r²SCAN+rVV10 gives a (001) superlattice of perovskite SrTiO3 and BaTiO3 (3 and 1 cation planes in turn, stress-free, space group Cm) (remark: not checked against measurements; its symmetry isn't settled) a maximum oxygen offset with respect to its site in the ideal structure of 0.09 angstrom.

r²SCAN+rVV10 gives SrHfO3 perovskite with 2 La on Sr sites and 1 strontium vacancy per 8 f.u. (cell relaxed to zero stress, most favorable configuration found, in space group Pm) (remark: not checked against measurements) a maximum oxygen offset with respect to its site in the ideal structure of 0.53 angstrom.

r²SCAN+rVV10 gives Ca-alloyed SrTiO3 perovskite with 7 Ca on the Sr sublattice per 8 formula units (one quasi-random cell, stress-free, space group Pm) (remark: not checked against measurements) a maximum oxygen offset with respect to its site in the ideal structure of 0.45 angstrom.

r²SCAN+rVV10 gives SrTiO3 perovskite with 2 Gd on Sr sites and 1 strontium vacancy per 4 f.u. (cell relaxed to zero stress, most favorable configuration found, in space group Pm) (remark: not checked against measurements) a maximum oxygen offset with respect to its site in the ideal structure of 0.52 angstrom.

r²SCAN+rVV10 predicts that Zr-alloyed SrTiO3 perovskite with 1 Zr on the Ti sublattice per 4 formula units ((110)-oriented film under 0% biaxial strain, space group P1) (remark: not checked against measurements; for one orientation of the dopants) has a maximum oxygen offset with respect to its site in the ideal structure of 0.37 angstrom.

r²SCAN+rVV10 predicts that (Ga + P)-doped rutile TiO2 (8-f.u. cell, Ti sites substituted with 1 Ga and 1 P) (space group Cm, lowest-energy configuration sampled, fully relaxed at zero pressure) (remark: not checked against measurements; functionals give different space groups) has a maximum oxygen offset with respect to its site in the ideal structure of 0.26 angstrom.

r²SCAN+rVV10 gives C-alloyed SrTiO3 perovskite with 1 C on the Ti sublattice per 4 formula units (SG P1, stress = 0) (remark: not checked against measurements) a maximum oxygen offset with respect to its site in the ideal structure of 0.58 angstrom.

r²SCAN+rVV10 gives perovskite SrTiO3 with 1 Hf for Ti in 4 formula units ((001) film at -2% biaxial strain, space group P4) (remark: not checked against measurements; for one orientation of the dopants) a maximum oxygen offset with respect to its site in the ideal structure of 0.42 angstrom.

r²SCAN+rVV10 predicts that Ca-alloyed SrTiO3 perovskite with 4 Ca on the Sr sublattice per 8 formula units (one quasi-random cell, (001) film at -3% biaxial strain, space group P42mc) (remark: not checked against measurements; for one orientation of the dopants) has a maximum oxygen offset with respect to its site in the ideal structure of 0.38 angstrom.

r²SCAN+rVV10 gives perovskite CaTiO3 with 2 Ga for Ti and 1 O vacancy in 8 formula units (lowest arrangement found, stress-free, space group Pm) (remark: not checked against measurements) a maximum oxygen offset with respect to its site in the ideal structure of 0.55 angstrom.